{"formula": "GaN", "sg": "P63mc", "case": "F on N's site at the threading edge (a-type) dislocation, Burgers vector 1/3⟨11-20⟩, line along [0001], glide plane (1-100), core structure: 8 ring, one defect per 10.4 Å of line", "xc": "r²SCAN", "dNN(F) at the dislocation core, q = 0 [Å]": 1.90, "q_Löwdin(F) at the dislocation core, defect charge q = 0 [e]": -0.40, "lowest-energy site to core center distance (q = 0) [Å]": 0.5, "excess Voronoi volume, in the undecorated dislocation core, of the lowest-energy site for defect charge 0 [%]": 4.4}
{"formula": "reaction Mo((CH3)3CN)2(N(CH3)2)2* → Mo((CH3)3CN)2(N(CH3)2)* + N(CH3)2* on Mo(321) precovered with 5.4 Al per nm²", "case": "1.67 nm² surface supercell", "xc": "rev-vdW-DF2", "remark": "this method missed its lab check on clean surfaces' barriers", "activation energy from the adsorbed reactant [eV]": 0.11, "Ea,app (from the gas-phase reactant) [eV]": -2.86, "transition-state energy relative to that on the clean surface, both referenced to the gas phase [eV]": 1.57}
{"formula": "heavily doped GaP (F-43m) with 3.12% substitution of P by C ([C] = 7.7×10²⁰ cm⁻³)", "case": "periodic dopants in charge state q = 0, undoped lattice parameters from r2SCAN, w/o SOC", "xc": "LAK on r2SCAN geometries", "remark": "not checked against measurements", "number of mobile holes per impurity atom": 1}
{"formula": "P21/c Hf0.5Zr0.5O2 co-doped with 6.25% Y on the cation sublattice and 3.12% H on the anion sublattice", "case": "fully relaxed, single Hf15Zr15Y2O62H2 SQS", "xc": "DFT-LDA", "remark": "not checked against measurements", "shortest axis of the pseudocubic unit cell [Å]": 5.090, "length of the middle pseudocubic axis [Å]": 5.159, "longest cell edge in the pseudocubic setting [Å]": 5.251}
{"formula": "amorphous In-Zn oxide (In:Zn = 5:1)", "case": "O atom (bonded to 3 In; 3.75 Å from the defect) at interstitial H (charge -1; as a hydroxyl; nearest metals Zn at 2.2 Å, In at 2.4 Å, In at 2.5 Å, In at 2.7 Å and In at 3.1 Å)", "xc": "r²SCAN", "remark": "such values missed their lab check; a learned potential made the glass; the structure isn't a minimum in HSE06; it may ionize in a larger cell; metals trap two of the electrons, and in HSE06 such forms are almost never as stable as charge +1; includes a lasting rearrangement of the glass", "¹⁷O quadrupolar coupling constant C_Q [MHz]": 5.70, "ηQ": 0.18}
{"formula": "elementary step *CH3CH(CH3)NCCH3 → *CH3CH(CH3)NCCH2 + *H on the Ni/Si-terminated (010) facet of NiSi in the cell setting with b < a < c", "xc": "harmonic transition-state theory on rev-vdW-DF2", "remark": "this method missed its lab check on barriers", "log10 k_fwd (s⁻¹) at 200 °C": 4.1, "log10 k_fwd (s⁻¹) at 300 °C": 5.6, "log10 k_fwd (s⁻¹) at 400 °C": 6.7, "log10(k_rev/s⁻¹) at 300 °C, per site at unit coverages": 5.3}
{"formula": "reaction SiH2Cl2* → SiHCl2* + H* on Si-terminated CoSi2(111) precovered with 2.7 Me-amd per nm²", "case": "1.49 nm² cell, Me-amd: N,N'-dimethylacetamidinate", "xc": "harmonic transition-state theory on RPBE//rev-vdW-DF2", "remark": "the layer rearranges into a lower form than its reference; the layer has a lower arrangement that the search missed", "log10(k_rev/s⁻¹) at 300 °C, per site at unit coverages": 7.2}
{"formula": "fluorinated m-HfO2(-111) slab with 18.3 F atoms per nm² of surface", "case": "Al atom (bonded to 2 C, and to F of the surface) of intact adsorbed AlEt3, coverage = 0.76/nm2", "xc": "HSE06 ΔSCF on r2SCAN+rVV10 geometries", "remark": "not checked against measurements; the surface is metastable, as it has a lower form; partly dissociated, with a bond stretched by over 18%; a bond of the surface opens", "binding-energy shift of the Al 2p3/2 photoelectron peak relative to the Al site with 3 Al–C bonds in the gas-phase AlEt3 precursor [eV]": 1.32}
{"formula": "hydroxylated (0001) surface of α-Al2O3 with a bridging OH density of 15.3 nm⁻²", "case": "reaction O-H* + Ga2Cl6 → O-Ga2Cl5* + HCl (first ligand exchange), surface cell area 1.37 nm²", "xc": "transition-state theory on RPBE//r2SCAN+rVV10", "remark": "r2SCAN+rVV10 missed its lab check on barriers; a barrierless path may exist; a higher saddle may lie on the way", "log10 of the rate constant in s⁻¹ from the adsorbed state at 100 °C": -0.2, "log10 of the rate constant in s⁻¹ from the adsorbed state at 200 °C": 2.7, "log10 of the rate constant in s⁻¹ from the adsorbed state at 300 °C": 4.5, "log10 of the rate constant in s⁻¹ from the adsorbed state at 400 °C": 5.8}
{"formula": "AlAs", "sg": "F-43m", "case": "H_i at the As-terminated core of the 90° Shockley partial, Burgers vector 1/6⟨112⟩, line along ⟨110⟩, glide plane (111), core structure: glide set, with the double-period reconstruction, one defect per 16.1 Å of line", "xc": "HSE06 on r2SCAN geometries", "remark": "the same calculation in r2SCAN missed its lab check in Si; includes the potential of a charged line, which depends on the cell", "defect–dislocation binding energy at EF = EV + 0.77 eV, positive for attraction [eV]": 0.74, "defect–dislocation binding energy at EF = EV + 1.45 eV, positive for attraction [eV]": 1.40}
{"formula": "the reaction Ir(CH2CHCH2)3* + O* → Ir(CH2CHCH2)2(CH2CHCH)* + OH* on Ir(100)", "xc": "optB88-vdW//rev-vdW-DF2", "remark": "the same calculation in rev-vdW-DF2 missed its lab check; a lower path, on which other bonds change too, may exist", "reaction barrier referenced to the separately adsorbed reactants [eV]": 0.39}
{"formula": "(101) surface of α-cristobalite SiO2 with 4.9 Q³ silanols/nm²", "case": "band of the Si-O stretch of OH bonded to Al and Si (one mode per cell) at the reacting site after the step O-SiMe3* + Al2Me6 → O-Al2Me5* + SiMe4 (earlier: SiMe3(NMe2) binds at O-H and loses NMe2 as HNMe2), 1.6 nm² supercell", "xc": "r2SCAN+rVV10", "remark": "such values missed their lab check in r2SCAN+rVV10; the product may have lower forms", "harmonic vibrational frequency [cm^-1]": 827}
{"formula": "first saddle point along the Ge–O bond-breaking path for Ge(OH)3-OGe(OH)3 (GeO2 cluster model) + F⁻ in water", "case": "no further explicit waters, etchant at 1 mol/L, associative path; at this point: Ge-F forms", "xc": "ωB97M-V/SMD//B3LYP-D4", "Wiberg bond index of the Ge–O bond to the leaving group": 0.72, "intrinsic atomic orbital partial charge on the central germanium atom [e]": 1.76, "leaving-oxygen IAO charge [e]": -0.95, "Ge-F WBO (bond being formed)": 0.14}
{"formula": "amorphous indium gallium oxide with an atomic In:Ga ratio of 1:5", "case": "O atom (neighbours Ga at 1.85 Å (which has 4 O), Ga at 1.92 Å (5 O), Ga at 1.94 Å (4 O)), defect-free, melt-quenched sample 2, broadened by 1 eV, energy scale aligned to the experimental peak of ZnO", "xc": "r2SCAN with a full core hole", "remark": "such values missed their lab check; a learned potential made the glass", "oxygen K-edge XAS onset (0.25 Mb cross-section threshold) [eV]": 532.94, "O K-edge absorption centroid position in the 528–548 eV window [eV]": 539.12, "O K-edge NEXAFS peak position (1st of 3) [eV]": 534.5, "energy of the 2nd of 3 peaks in the O K-edge XANES [eV]": 542.6, "position of the 3rd of 3 oxygen K-edge X-ray absorption peaks [eV]": 545.5}
{"formula": "bare Ge(100), with buckled dimers (p(2×2))", "case": "band of the Ge-Cl stretch of Cl bonded to Ge (2 modes per cell) at the reacting site after the step MoO2Cl* → MoO2* + Cl* (earlier: MoO2Cl2 dissociates at its bond to Cl), 1.3 nm² cell", "xc": "GGA-PBEsol", "remark": "not checked against measurements; the product may have lower forms; rough, from few k-points", "per-cell infrared absorption intensity summed over x and y in the surface plane [km/mol]": 57}
{"formula": "Ag grain-boundary diffusion in fcc Rh along the Σ5 (210)[001] symmetric tilt boundary", "xc": "r²SCAN", "remark": "this method missed its lab check", "solute segregation energy from the preferred site in bulk rhodium (negative for binding) [eV]": -0.81}
{"formula": "the gas-phase ligand exchange Mo((CH3)3CN)2(N(CH3)2)2 + Al(CH3)3 → Mo((CH3)3CN)2(N(CH3)2)(CH3) + Al(N(CH3)2)(CH3)2", "xc": "ωB97X-D3(BJ)", "bond length r(Mo–N) (reactant 1, reacting bond) [Å]": 1.96, "Mo–N Mayer bond order in the first reactant (reacting bond)": 0.81, "q(Mo) (Hirshfeld, reactant 1) [e]": 0.76, "length of the aluminum–carbon bond that reacts in the second reactant [Å]": 1.96, "Al–C Mayer bond order in the second reactant (reacting bond)": 1.05, "Hirshfeld (stockholder) charge of aluminum in the second reactant [e]": 0.59}
{"formula": "amorphous gallium zinc oxide with an atomic Ga:Zn ratio of 2:1", "case": "Ga atom (bonded to 5 O at 1.83 to 2.19 Å), quenched sample no. 4, free of defects", "xc": "r2SCAN with semicore states", "remark": "such values missed their lab check; a learned potential made the glass", "C_Q(⁷¹Ga) [MHz]": -26.9}
{"formula": "amorphous Ga-Zn oxide (Ga:Zn = 1:1)", "case": "O atom (bonded to 2 Ga and 1 Zn; 3.37 Å from the defect) at an O vacancy holding two H (charge 0; as two H on metals; the missing O was bonded to 2 Ga and 1 Zn; nearest metals Ga at 1.8 Å, Zn at 2.0 Å, Zn at 3.0 Å, Zn at 3.1 Å and Ga at 3.2 Å)", "xc": "HSE06 on r2SCAN geometries", "remark": "such values missed their lab check; a learned potential made the glass; includes a lasting rearrangement of the glass; the sign means little, as η is near 1", "¹⁷O quadrupolar coupling constant C_Q [MHz]": 4.13}
{"formula": "hydrogen-passivated Si(100)-2×1 surface with a single H on every dimer atom", "case": "C atom (in C8H18N2Ni; bonded to H, N and 2 C; one of 2 alike) of the adsorbed product of the step Si-H* + Ni(iPr-amd)2 → Si-Ni(iPr-amd)* + HiPr-amd (iPr-amd = N,N'-diisopropylacetamidinato), coverage = 0.85/nm2", "xc": "HSE06 ΔSCF on r2SCAN+rVV10 geometries", "remark": "its lab check passed, but had no case like this; the product may have lower forms", "C 1s core ionization energy (relative to the vacuum level of the surface with no adsorbate, calibrated using one experimental peak) [eV]": 290.59}
{"formula": "GaInZnO4", "sg": "R3m", "case": "substitutional Sn impurity at the In site, modeled as ordered, q = +1 defects at 1E20/cm³, no phonon scattering by electrons or holes", "xc": "PBEsol (partly with r2SCAN force constants) + T-matrix and Boltzmann transport", "remark": "the same calculation in r2SCAN missed its lab check on dopants that give free carriers; the defect's scattering is probably a little low; the real, disordered material conducts heat much less well", "lattice thermal conductivity along the c axis at 300 K [W/(m K)]": 16.4}
{"formula": "Ti3SiC2", "sg": "P63/mmc", "case": "O trapped at a vacancy of Si, O next to 3 Ti", "xc": "r2SCAN+rVV10 on rescaled r2SCAN geometries", "remark": "not checked against measurements; the lowest interstitial has a host atom off its site, which may take a high barrier to reach", "interstitial O–vacancy binding energy without zero-point correction (positive = attractive) [eV]": 1.35, "energy released when the vacancy captures an interstitial O atom (positive if exothermic, with r²SCAN zero-point correction) [eV]": 1.35}
{"formula": "adsorbed CH3CHOH on Ru(0001) bearing 2.9 preadsorbed trimethylenemethane (tmm) units per nm²", "case": "1.02 nm² cell, tmm: trimethylenemethane", "xc": "r2SCAN+rVV10//rev-vdW-DF2", "remark": "the same calculation in rev-vdW-DF2 missed its lab check on clean surfaces", "E_form (ref. CH4(g), H2O(g), H2(g)) [eV]": 2.23, "ΔΔE_ads vs. clean surface (positive = weaker binding) [eV]": 0.99}
{"formula": "gas-phase proton-transfer reaction HfH3Cl + H2 → HfH4 + HCl", "xc": "collision-limit rate theory on r2SCAN-D4//ωB97X-D3(BJ)", "remark": "the same calculation in ωB97M-V missed its lab check on rates; no saddle was found, and the real rate may be far lower", "base-10 logarithm of an upper limit to the limiting high-pressure rate constant k∞ in cm³ molecule⁻¹ s⁻¹ at 100 °C": -40.0, "base-10 logarithm of an upper limit to the limiting high-pressure rate constant k∞ in cm³ molecule⁻¹ s⁻¹ at 200 °C": -33.4, "base-10 logarithm of an upper limit to the limiting high-pressure rate constant k∞ in cm³ molecule⁻¹ s⁻¹ at 300 °C": -29.1, "base-10 logarithm of an upper limit to the limiting high-pressure rate constant k∞ in cm³ molecule⁻¹ s⁻¹ at 400 °C": -26.1}